Simulation summary

| Crystal | System | Functional | Remark | Transition-state energy relative to the adsorbed state [eV] | E_TS − E(separated reactants) [eV] | E_a,rev (from adsorbed products) [eV] |
|---|---|---|---|---|---|---|
| OH-terminated α-cristobalite SiO₂(101), 4.9 single SiOH/nm² | reaction O-SiMe3* + AlMe2(OiPr) → O-AlMe(OiPr)* + SiMe4 (inhibitor's displacement; following O-H* + SiMe3(NMe2) → O-SiMe3* + HNMe2; the grafted Si is bonded to one O of the surface), lateral cell area of 1.63 nm² | RPBE//r2SCAN+rVV10 | not checked against measurements; a higher saddle may lie on the way | 2.20 | 2.14 | 2.70 |